Task: estimate the HSE06 hybrid DFT result for Cr substituting for Mo (site 1 of 2) in TaW3Mo2N6 (space group P3m1) (25% Cr) (remark: doubtful: differences from other cells or methods may come from unequal k-meshes, smearings or other settings).
Answer: largest local magnetic moment (spin contribution) 1.980 μB

Task: estimate the WC result for indium on the zinc site (next to 8 Ni) in Zn2Ni3Zr (space group P-3m1, no. 164) (In doping level: 25%).
Answer: DOS within ~0.4 eV of EF 0.632 states/eV per atom

Q: What does r2SCAN meta-GGA give for MnTlCs2Cl6 (110) (space group Fm-3m, no. 225) (film 7.5 angstroms in thickness)?
A: The mean nearest-neighbour (NN) spacing is 2.676 Å, the separation of the film's two opposite outermost atomic planes is 6.500 Å and the minimum nearest-neighbour distance is 2.278 Å.

Task: estimate the r2SCAN+rVV10 result for Ni3Ta (0001) (space group R-3m, no. 166) (film 19.2 angstroms in thickness).
Answer: γ_surf 2.72 J m-2